Computed values

Within PBEsol, orthorhombic CuPt [Pmmn] is found to have an enthalpy of formation of -0.09 eV atom⁻¹. tetragonal ordered In0.6Ga0.4As [P4/mmm] was studied in SCAN+rVV10 (remark: doubtful: it includes the strain energy of another functional's geometry), where its enthalpy of formation equals 0.08 eV atom⁻¹.